Computed values

model of the native oxide film on cobalt, wurtzite CoO(0001) with bridging OH at a surface density of 5.7 nm⁻², reaction O-H* + HfCl4 → O-HfCl3* + HCl, 1.40 nm² cell by r2SCAN+rVV10 (remark: this method missed its lab check on barriers; includes a rearrangement of the surface; other bonds change too; the products lie above the transition state; the saddle covers only an earlier part of the step; the saddle covers only part of the step) -> activation barrier from the adsorbed state 0.53 eV
Si(001)-(2×1):H, reaction GeCl2(g) + H* → GeHCl2* (insertion in a surface bond) at a surface Ge atom next to Ge, 2.36 nm² cell by HSE06-D3(BJ)//r2SCAN+rVV10 with a ωB97M-V cluster correction (remark: not checked against measurements) -> activation energy from the adsorbed state 1.29 eV, TS energy relative to isolated reactants 0.68 eV, energy barrier in the reverse direction 1.77 eV, overall activation energy (maximum energy increase from any state to any later state) 1.29 eV
amorphous SiO<sub>2</sub> slab terminated with OH at an areal density of 4.1 nm⁻², etch step (*O)SiF3 + CF4(g) → *OCF3 + SiF4(g) (CF4 breaking the last Si-O back bond; once the site has reacted with 2 HF), at the Si that starts bonded to F at 1.56, F at 1.57, F at 1.57 and O at 1.60 Å, whose 1.60 Å bond breaks, 1.45 nm² cell by HSE06-D3(BJ)//r2SCAN+rVV10 (remark: r2SCAN+rVV10 missed its lab check on barriers; one patch of a glass that a learned potential made; one site of one small amorphous model; the surface is metastable, as it has a lower form) -> activation energy from the adsorbed state 2.99 eV, TS energy relative to isolated reactants 2.82 eV, ΔE‡_rev (adsorbed products → TS) 2.86 eV, ΔE<sub>overall</sub> (maximum of later-state minus earlier-state energy, incl. desorption) 2.99 eV
amorphous phase of GeS<sub>2</sub>, reaction Ge-S + H2O → Ge-OH + H-S of one molecule with one Ge-S bond, at the bond with the lowest transition state found by PBE0-D3(BJ) on r2SCAN+rVV10 geometries (remark: barely checked against measurements; a learned potential made the glass; probably about 0.2 eV too low, to judge by coupled cluster on molecules; the attacked bond doesn't fully break) -> reaction barrier measured from the molecule's most stable state beside the bond 1.22 eV